- Sc<sub>2</sub>Rh<sub>4</sub>CdAl in P4/mmm, tetragonal, in the unit cell of Sc<sub>2</sub>Rh<sub>4</sub>TlAl: vdW-DF3-opt1 density of electronic states g(E) within roughly 0.2 eV on either side of the Fermi level 0.326 states/eV per atom
- RhCu<sub>3</sub>Al<sub>6</sub> in P3m1, trigonal: LAK (remark: doubtful: the cell isn't fully relaxed) density of electronic states g(E) within roughly 0.2 eV on either side of the Fermi level 0.162 states/eV per atom
- FrCrTe₂ in No. 166, on the lattice of FrCrSe2: PBEsol+SOC density of electronic states g(E) within roughly 0.2 eV on either side of the Fermi level 0.114 states/eV per atom, maximum atom-resolved spin moment 2.926 Bohr magnetons, largest absolute orbital contribution to an atom's magnetic moment 0.041 Bohr magnetons
- ScTlTe<sub>3</sub> in Cmc2<sub>1</sub>, orthorhombic: rev-vdW-DF2 density of electronic states g(E) within roughly 0.2 eV on either side of the Fermi level 0.232 states/eV per atom
- Hg<sub>4</sub>PbTe<sub>5</sub> in R-3m, rhombohedral: DFT-PBEsol (remark: doubtful) density of electronic states g(E) within roughly 0.2 eV on either side of the Fermi level 0.488 states/eV per atom
- Y<sub>3</sub>Co<sub>2</sub>Zn in P4/mmm, tetragonal: hybrid DFT (HSE06) density of electronic states g(E) within roughly 0.2 eV on either side of the Fermi level 0.483 states/eV per atom, spin polarization around the Fermi energy 16.11 %, maximum atom-resolved spin moment 1.676 Bohr magnetons
- niobium dioxide in I4<sub>1</sub>/amd, tetragonal: AM05 density of electronic states g(E) within roughly 0.2 eV on either side of the Fermi level 0.253 states/eV per atom
- TaNbN2 in Pmma: LAK density of electronic states g(E) within roughly 0.2 eV on either side of the Fermi level 0.152 states/eV per atom
- theta-Al<sub>2</sub>Cu in I4/mcm, tetragonal, uniaxial ε_[100] = -2.25%, ε<sub>⊥</sub> = 0: DFT (r2SCAN) density of electronic states g(E) within roughly 0.2 eV on either side of the Fermi level 0.314 states/eV per atom, energy relative to the unstrained structure 4.372 meV/atom, stress along the uniaxial loading direction (positive for tension) -4.575 GPa
- Zr<sub>5</sub>Ru<sub>4</sub>Co in P4/mmm, tetragonal, P = 3 GPa: DFT-PBEsol (remark: doubtful) density of electronic states g(E) within roughly 0.2 eV on either side of the Fermi level 0.462 states/eV per atom
- Au<sub>2</sub>AsSe in R-3m, rhombohedral, in the unit cell of Au<sub>2</sub>SbSe: DFT-PBEsol density of electronic states g(E) within roughly 0.2 eV on either side of the Fermi level 0.506 states/eV per atom, Fermi-surface average of v<sub>F</sub> 7.671 10⁵ m/s
- Zr<sub>3</sub>Ti<sub>2</sub>VPd<sub>2</sub> in C2, monoclinic: SG4 density of electronic states g(E) within roughly 0.2 eV on either side of the Fermi level 1.180 states/eV per atom
- ZrCo<sub>3</sub>B<sub>2</sub> in P6/mmm, hexagonal: r²SCAN+rVV10 density of electronic states g(E) within roughly 0.2 eV on either side of the Fermi level 0.489 states/eV per atom
- Ni<sub>2</sub>In<sub>3</sub> in P-3m1, trigonal, ε_[11-20] = +1.5%, uniaxial: WC density of electronic states g(E) within roughly 0.2 eV on either side of the Fermi level 0.346 states/eV per atom
- AlGa<sub>4</sub>Sb<sub>3</sub>As<sub>2</sub> in R3m, rhombohedral: DFT-PBEsol density of electronic states g(E) within roughly 0.2 eV on either side of the Fermi level 0.036 states/eV per atom
- Rh<sub>3</sub>MnAs<sub>4</sub> in Pm, monoclinic: hybrid DFT (HSE06) density of electronic states g(E) within roughly 0.2 eV on either side of the Fermi level 0.356 states/eV per atom, spin polarization around the Fermi energy 6.85 %, maximum atom-resolved spin moment 4.006 Bohr magnetons
- Ti3SiB in Cmcm, at 6 GPa: DFT-PBEsol density of electronic states g(E) within roughly 0.2 eV on either side of the Fermi level 0.646 states/eV per atom
- BaRu<sub>2</sub>BiP in I4mm, tetragonal: hybrid DFT (HSE06) density of electronic states g(E) within roughly 0.2 eV on either side of the Fermi level 0.351 states/eV per atom, Voigt–Reuss–Hill shear modulus 32.32 GPa, aggregate Young's modulus Y (VRH) 83.89 GPa, elastic stiffness coefficient c<sub>11</sub> 132.5 GPa, elastic stiffness coefficient c<sub>12</sub> 79.23 GPa, elastic stiffness coefficient c<sub>13</sub> 54.57 GPa
- Lu<sub>3</sub>NiGa<sub>2</sub>Al<sub>3</sub> in P-62m, hexagonal, in the unit cell of Sc<sub>3</sub>NiGa<sub>2</sub>Al<sub>3</sub>: TM density of electronic states g(E) within roughly 0.2 eV on either side of the Fermi level 0.261 states/eV per atom
- SrVNiAs<sub>2</sub> in I-4m2, tetragonal: DFT-PBEsol density of electronic states g(E) within roughly 0.2 eV on either side of the Fermi level 0.493 states/eV per atom, spin polarization around the Fermi energy 62.93 %, maximum atom-resolved spin moment 1.089 Bohr magnetons
- Ti<sub>5</sub>V in Amm2, orthorhombic: DFT-PBEsol density of electronic states g(E) within roughly 0.2 eV on either side of the Fermi level 1.266 states/eV per atom
- Ti5Zr in Amm2: vdW-DF-C09 density of electronic states g(E) within roughly 0.2 eV on either side of the Fermi level 1.215 states/eV per atom
- Mg4Pt2GaGe in P-6m2: DFT-PBEsol density of electronic states g(E) within roughly 0.2 eV on either side of the Fermi level 0.167 states/eV per atom
- Pt<sub>5</sub>Ag in P4/mmm, tetragonal, (100)-plane biaxial strain: +0.8%: WC density of electronic states g(E) within roughly 0.2 eV on either side of the Fermi level 1.470 states/eV per atom